First-principles data

When Ga2InBN4 (#156) (under 8 GPa pressure) is calculated with PBE0@PBE, the computed minimum direct band gap is 2.851 eV.
When ordered In0.75Al0.25N (#6) (-1.5% (100) biaxial strain) is calculated with GFN1-xTB (tight binding), the strain energy Es is 3.618 meV atom⁻¹ and the mean biaxial stress (tension positive) is -2.343 GPa.